DFT results

According to r2SCAN meta-GGA, W at an interstitial site in wurtzite gallium mononitride (net magnetization 1 μB (q = +3), 2 μB (q = +2), metastable geometry for q = +2) (remark: such energies were too low in their lab check) has a vertical photoionization energy (electron release from charge +2) of 1.47 eV and a vertical emission energy if radiative (hole capture at charge +2) of 0.90 eV.

At the HSE06 hybrid DFT level, C substituting for Mo in 3R-moly disulfide shows a distance from the C atom to its nearest neighbour, S (charge 0) of 1.83 Å, a displacement of the C atom from the lattice site (charge 0) of 0.90 Å, a distance from the C atom to its nearest neighbour, S (charge -1) of 1.82 Å, a displacement of the C atom from the lattice site (charge -1) of 0.85 Å, a distance from the C atom to its nearest neighbour, S (charge -2) of 1.82 Å and a displacement of the C atom from the lattice site (charge -2) of 0.81 Å.

According to ωB97M-V/SMD//B3LYP-D4 with 12 explicit outer waters, aqueous [Cd(H2PO4)(H2O)5]⁺ (octahedral, singlet, ligand bound by 1 phosphoryl O, protonated at phosphoryl O ×2; ligand, in any protonation state: phosphate) has a total intrinsic atomic orbital charge on the outer waters of 0.40 e.

According to r2SCAN meta-GGA, a pair made of H at an interstitial site and a vacant N site in hexagonal boron nitride (at the measured lattice, charge 0, Cs symmetry, local vibrational mode: the only one, mainly a stretch of B-H) has an isotope shift of the harmonic wavenumber (D in place of the defect's H) of -700.6 cm-1, a harmonic H/D wavenumber ratio (D in place of the defect's H) of 1.354 and an isotope shift of the harmonic wavenumber (¹⁰B in place of ¹¹B at a B 1.18 Å from the defect's H) of 10.8 cm-1.

According to ωB97M-V//ωB97X-D3(BJ), the gas-phase ion-pair formation e⁻ + GeN → Ge⁻ + N⁺ + e⁻ (parent molecule: germanium mononitride) (remark: not checked against measurements) has a thermochemical threshold energy at 0 K of 16.83 eV.

According to r2SCAN meta-GGA, an In atom (with a share of the trapped electrons; neighbours O at 2.18, 2.32 and 2.46 Å; nearest metal Zn at 3.08 Å; 2.35 Å from the defect) at an O vacancy holding two H (charge 0; as one H on metal and a hydroxyl; the missing O was bonded to 3 In; nearest metals In at 2.0 Å, In at 2.1 Å, In at 2.3 Å, Zn at 3.0 Å and Zn at 3.2 Å) in amorphous InGaZnO4 (remark: not checked against measurements; a learned potential made the glass; it may ionize in a larger cell; includes a lasting rearrangement of the glass; with the core hole its sign may differ) has an initial-state In 1s binding-energy shift (relative to its element's mean in the defect-free film) of -0.29 eV and an initial-state In 1s binding-energy shift (relative to the same atom without the defect) of -0.55 eV.

At the scalar-relativistic r²SCAN level, a single gas-phase pair of neutral B and Bi atoms (lowest-energy spin-unrestricted solution found) shows a net number of unpaired spins (0.25 Å apart) of 0.00, a net number of unpaired spins (0.3 Å apart) of 0.00, a net number of unpaired spins (0.35 Å apart) of 0.00, a net number of unpaired spins (0.4 Å apart) of 0.00, a net number of unpaired spins (0.45 Å apart) of 0.00 and a net number of unpaired spins (0.5 Å apart) of 0.00.

According to RPBE//rev-vdW-DF2, atomic Sc adsorbed on Al/Sc-terminated Al3Sc(111) precovered with 12.1 N per nm² (simulation cell of 1.16 nm² in the surface plane) (remark: the same calculation in rev-vdW-DF2 missed its lab check on clean surfaces; the surface itself rearranges; the layer rearranges into a higher form than its reference, and a lower one may exist; the layer has a lower arrangement that the search missed; may include a further rebuilding of the surface) has a formation energy (against Sc(s)) of -2.17 eV and a change in adsorption energy from the clean surface (positive if weaker) of -2.58 eV.

At the harmonic transition-state theory on optB88-vdW//rev-vdW-DF2 level, decomposition of adsorbed MoO(CH3)Cl3 to adsorbed MoOCl3 and adsorbed CH3 on the Mo(111) surface (remark: the same calculation in rev-vdW-DF2 missed its lab check on barriers; only an estimate, as no saddle converged; a reactant or product has no intact minimum; further bonds break past the saddle) shows a log10 of the forward rate constant in s⁻¹ (200 °C) of 4.5, a log10 of the forward rate constant in s⁻¹ (300 °C) of 6.3 and a log10 of the forward rate constant in s⁻¹ (400 °C) of 7.5.

At the HISS level, an O vacancy near the interface of monoclinic HfO2(001) on amorphous SiO2 (4.8 Å into the amorphous SiO2 from interface 1, at a site bonded to 2 Si) (remark: one site in one model; the same calculation in HSE06 missed its lab check) shows a transition level above valence band of monoclinic HfO2 (+2/0) of 2.09 eV.

At the r²SCAN ΔSCF on r²SCAN+rVV10 geometries level, a C atom (in C3H6O2; bonded to 3 H and C) of reacted EtCOOH (turned into C4H9O2 (with CH3 from the slab, on Si)) on CH3-terminated amorphous SiO2 (4.1 Si-CH3 nm⁻²) (θ = 0.69 nm⁻²) (remark: its lab check passed, but had no case like this; one small patch, and a learned potential made the glass; other products may be lower) shows a core-level C 1s binding energy (from the vacuum level of the adsorbate-free surface, calibrated to one measured line) of 289.81 eV.

At the r²SCAN on r²SCAN+rVV10 geometries level, the reaction Zr-O + NH3 → Zr-NH2 + H-O of one molecule with one Zr-O bond in amorphous ZrO2 (at one 2.02 Å bond picked as typical, with the attacked Zr bonded to 7 O, and the leaving O to 3 Zr at angles of 107° and 145° to the bond) (remark: barely checked against measurements; a learned potential made the glass; other bonds change too; probably about 0.2 eV too low, to judge by coupled cluster on molecules; the search is unsure in glasses with a metal; includes the molecule's move from another atom, where it may react more easily; the attacked bond doesn't fully break) shows an activation barrier (from the molecule's lowest state beside the bond) of 1.02 eV.

At the optB88-vdW//rev-vdW-DF2 level, the reaction CH3CH2CH2CH2* → CH3CH2CH2CH* + H* on Al/Rh-terminated RhAl(110) (remark: the same calculation in rev-vdW-DF2 missed its lab check) shows an activation barrier from the adsorbed reactant of 0.79 eV.

At the PBE0-D3(BJ) level, the gas-phase reaction Li(dmap) + H2O → Li(OH) + Hdmap (dmap: 1-dimethylamino-2-propoxo) shows a magnitude of the transition state's imaginary frequency of 560 cm-1, a O-H distance in the transition state (breaking bond) of 1.195 Å, a Li-O distance in the transition state (breaking bond) of 1.896 Å, a O-H distance in the transition state (forming bond) of 1.221 Å and a Li-O distance in the transition state (forming bond) of 1.835 Å.

At the r²SCAN+rVV10 level, antipolar o-ZrO2 (Pbca) containing 6.25% La and 6.25% Ga on a cation basis plus compensating V_O on 3.12% of the O sublattice (no applied stress, one SQS realization with cell contents Zr28La2Ga2O62) shows a mean Bader charge of La of 2.15 e, a mean Bader charge of Zr of 2.68 e, a mean Bader charge of Ga of 2.01 e and a mean Bader charge of O of -1.34 e.

At the DFT (PBEsol) level, interstitial H at the coincidence interface of Al-terminated θ-CuAl2(001) with O-terminated α-quartz SiO2(0001) (one solute per 1.08 nm² of interface, lattice-matched at 3:5 surface cells with a 15° twist, mismatch strain of 3.5% and -0.4% taken up by SiO2) (remark: not checked against measurements; an idealized interface, with no sites tried inside the SiO2; the partner has distorted) shows a segregation energy from an interstitial site in bulk CuAl2 (negative if bound) (most stable site) of -0.68 eV.

According to r²SCAN+rVV10, (Be, Hf)-codoped w-GaN with Be on 12.5% and Hf on 12.5% of cation sites (no applied stress, one SQS realization with cell contents Ga36Be6Hf6N48) (remark: this method missed its lab check) has an optical permittivity perpendicular to c of 5.64 and an optical permittivity along c of 5.86.

At the r²SCAN+rVV10 level, one He atom in amorphous Si4O5N2 (at one cell's bottleneck, in a ring of 6 Si, 1 N and 5 O atoms, centred 2.13 Å from the nearest atom of the undisturbed glass, closest contact He to O 2.27 Å, at the transition state) (remark: a learned potential made the glass) shows a Bader charge of He of -0.02 e, a largest displacement of an atom of the glass of 0.16 Å and a strain energy of the glass of 0.06 eV.

According to r²SCAN+rVV10, a shorted capacitor of polar (Pca21) Hf0.5Zr0.5O2 (001) between W(110) electrodes (4 cation planes thick, ordered alloy, bcc W strained to fit the film, abrupt single-domain model, polarization counted from cubic fluorite, at the interface that the polarization points away from) (remark: not checked against measurements) has a distance from the film's outermost cations to the electrode's first plane of 2.81 Å, a buckling of the electrode's first plane of 0.23 Å, a Bader charge of the nearer half of the electrode of 3.33 e/nm², a mean Bader charge of the film's outermost O of -1.25 e and a greatest height of the film's O beyond its outermost cations of 1.49 Å.

According to DD-RSH-CAM, Ga substituting for Sc in ScAl7N8 (scandium aluminum nitride) in No. 8 (alloy with ordered site occupancies) (remark: this charge state isn't settled) has a distance from the Ga atom to its nearest neighbour, N (charge +1) of 1.93 Å, a displacement of the Ga atom from the lattice site (charge +1) of 0.06 Å, a distance from the Ga atom to its nearest neighbour, N (charge 0) of 1.93 Å and a displacement of the Ga atom from the lattice site (charge 0) of 0.05 Å.

According to harmonic transition-state theory on optB88-vdW//rev-vdW-DF2, the elementary step N2* → 2N* on the Rh(111) surface (remark: the same calculation in rev-vdW-DF2 missed its lab check on barriers) has a log10 of the forward rate constant in s⁻¹ (200 °C) of -12.0, a log10 of the forward rate constant in s⁻¹ (300 °C) of -7.9, a log10 of the forward rate constant in s⁻¹ (400 °C) of -4.9, a log10 of the backward rate constant in s⁻¹ (300 °C, per site at unit coverages) of -8.2 and a log10 of the reaction probability per collision from the gas (300 °C) of -18.0.

At the r²SCAN+rVV10 level, the reaction Mo(NtBu)2(NMe2)2 → Mo(NtBu)(NMe2)2* + NtBu* (Mo(NtBu)2(NMe2)2 = bis(tert-butylimido)bis(dimethylamido)molybdenum) at a full inhibitor layer of trimethoxy(propyl)silane (bound by Si(nPr)(OMe)3 → SiC5H13O2* + CH2O* + ½ H2; 2.0 per nm²) on clean W(110) (lateral cell area: 1.48 nm²) (remark: not checked against measurements; from a constrained structure, not a true saddle; its electronic state is in doubt) shows a transition-state energy (relative to the separated reactants) of 7.08 eV, an activation barrier (from the adsorbed state) of 7.98 eV and a shift of the transition-state energy by the inhibitor (inhibited less uninhibited surface, each at its best site) of 12.26 eV.

According to r²SCAN+rVV10, the reaction [C6H5S]* + Ru(tmm)(CO)3 → [C6H5S]Ru(tmm)(CO)2* + CO (Ru(tmm)(CO)3 = tricarbonyl(trimethylenemethane)ruthenium) at a full inhibitor layer of benzenethiol (bound by PhSH → C6H5S* + ½ H2; 2.8 per nm²) on TiN (100), bare (lateral cell area: 1.78 nm²) (remark: a spectator ligand has slipped on or left its metal; an unconfirmed saddle) has a reacting Ru-S distance at the transition state of 2.45 Å and a reacting Ru-C distance at the transition state of 2.00 Å.

According to DFT (PBEsol), the amorphous phase of Rh20Al80 (structure obtained by quenching the liquid) (remark: a learned potential made the glass) has a density of states at the Fermi level of 0.30 states/(eV atom).

At the HSE06 (relaxed in HSE06) level, the F_O defect in a-In-Zn-O (In/Zn = 1/2) (at an O position whose bonds measured 2.02 and 2.04 Å to Zn and 2.09 and 2.16 Å to In before the defect was created) (remark: a learned potential made the glass; not checked against measurements; one site in one model) shows a reaction energy of filling the O vacancy (negative if favourable) (from ½F2, charge 0 when empty and +1 when filled, Fermi level at the conduction band minimum) of -4.56 eV and a reaction energy of filling the O vacancy (negative if favourable) (from ½F2, charge +2 when empty and +1 when filled, Fermi level at the conduction band minimum) of -4.12 eV.

According to RPBE//rev-vdW-DF2, the overall reaction Ru(CO)5 (g) → Ru (s) + 5 CO (g) (remark: this method missed its lab check, putting depositions too far uphill) has an electronic reaction energy of 3.18 eV, a reaction free energy with each gas at 1 bar (200 °C) of 0.25 eV, a reaction free energy with each gas at 1 bar (300 °C) of -0.30 eV and a reaction free energy with each gas at 1 bar (400 °C) of -0.85 eV.

According to ωB97M-V//ωB97X-D3(BJ), the gas-phase dissociation V(OMe)2⁻ → V(OMe)⁻ + OCH3 (remark: not checked against measurements) has a dissociation energy at 0 K of 4.35 eV.

At the r²SCAN+rVV10 level, one CO molecule in borophosphosilicate glass with three B and two P to 14 Si (modelled as Si28B6P4O75) (at one cell's bottleneck, in a ring of 7 Si, 1 B, 2 P and 10 O atoms, centred 2.2 Å from the nearest atom of the undisturbed glass, closest contact C to O 2.55 Å) (remark: not checked against measurements; the glass is a bond-switching model) shows a barrier to permeation (highest point of the easiest path through the glass, relative to the free gas) of 1.29 eV, a barrier to diffusion (highest point of the easiest path through the glass, relative to the lowest site) of 1.62 eV and a zero-point correction to the barrier to permeation of 0.06 eV.

According to HSE06 on r²SCAN+rVV10 geometries, Sc-substituted wurtzite AlN (8.33% cation-site substitution) ((0001) film, +3% epitaxial strain, one Al44Sc4N48 SQS supercell) (remark: this method missed its lab check) has a computed band gap (counting any defect levels) of 4.85 eV.

At the PBE0-D3(BJ) level, the gas-phase reaction SnMe3(iPr-amd) → SnMe3 + iPr-amd (iPr-amd: N,N'-diisopropylacetamidinato) shows a shortest Sn-N distance to the leaving ligand in the reactant of 2.126 Å, a longest Sn-N distance to the leaving ligand in the reactant of 2.541 Å, a total Wiberg-Mayer bond order to the leaving ligand of 0.81, a Bader charge on the leaving ligand in the reactant of -0.59 e and an electronic dissociation energy to unrelaxed fragments of 345 kJ/mol.

According to rev-vdW-DF2, the dissociation of adsorbed CH3N(CH3)CH2CHN(CH2)CH3 into adsorbed CH3N(CH3)CH2CN(CH2)CH3 and H on the Al/Co-terminated CoAl(110) surface (remark: not checked against measurements) has a reaction energy (each species adsorbed separately) of -0.27 eV.

At the optB88-vdW//rev-vdW-DF2 level, the reaction SiHN(C(CH3)(NCH(CH3)2))(CH(CH3)2)* → iPr-amd* + SiH* on Ni/Si-terminated NiSi(010) (axes b < a < c) (iPr-amd: N,N'-diisopropylacetamidinate) (remark: the same calculation in rev-vdW-DF2 missed its lab check) shows an activation barrier from the adsorbed reactant of 0.23 eV.